First-principles data

LiSrP (lithium strontium phosphide) [Pnma, No. 62] by PBEsol => bulk modulus B 46 GPa
ordered CsRbTe$_{0.75}$Se$_{0.25}$ [I4mm, No. 107] by r2SCAN => bulk modulus B 12 GPa